Calculated properties

With PET-OMat-S (machine-learned potential), we obtain for Co3 Fe1 Pd3 (space group Imm2, #44) a formation enthalpy of 0.02 eV per atom. Calculations on Cd3Zn2S2Te3 (space group R3m) with HSE yield a formation enthalpy of -0.63 eV per atom. With LDA, we obtain for Cs2 F6 Sn1 (space group P-3m1, #164) a formation enthalpy of -2.99 eV per atom. Calculations on TaNbCr2B4 (space group Cm) with MACE-MPA-0 (machine-learned potential) yield a formation enthalpy of -0.58 eV per atom. With vdW-DF3-opt1, we obtain for Tl2HgSnTe4 (space group I-42m) a formation enthalpy of -0.21 eV per atom. With vdW-DF-C09, we obtain for Mo3Zn2N (space group P4132) (remark: doubtful: it includes the strain energy of another functional's geometry) a formation enthalpy of -0.33 eV per atom. With PET-MAD-S 1.6 (machine-learned potential), we obtain for Al1 C1 N1 Nb1 (space group P3m1, #156) a formation enthalpy of -0.64 eV per atom. With HSE, we obtain for Ag1 Au1 S4 Sn1 Sr1 (space group C2, #5) a formation enthalpy of -0.79 eV per atom. With N12, we obtain for CdHg2Te3 (space group Cc) (remark: doubtful: it includes the strain energy of another functional's geometry) a formation enthalpy of -0.23 eV per atom. With MS-B86bl, we obtain for Ga1 O3 Si1 (space group P-31m, #162) (remark: doubtful: it includes the strain energy of another functional's geometry) a formation enthalpy of -2.15 eV per atom. With GGA-PBEsol, we obtain for Mo1 O4 Sm1 (space group I41/amd, #141) a formation enthalpy of -2.57 eV per atom. With GGA-PBEsol, we obtain for Cu1 Rh5 (space group C2/m, #12) a formation enthalpy of 0.07 eV per atom. With r²SCAN, we obtain for Cu3 Ni3 Sn2 (space group Pm, #6) a formation enthalpy of -0.05 eV per atom. Calculations on Ge1 Ni1 Y2 (space group P21/m, #11) with PET-OMat-S (machine-learned potential) yield a formation enthalpy of -0.70 eV per atom. With GGA-PBEsol, we obtain for Ti4SiN2 (space group Cmcm) a formation enthalpy of -1.47 eV per atom. Calculations on Al3 Cu4 N4 Sc1 Sr4 (space group I4mm, #107) with HSE yield a formation enthalpy of -0.47 eV per atom.